{"compound": "BScN2", "space_group": "P-4m2", "method": "HSE06 hybrid DFT", "theoretical band gap [eV]": 2.04}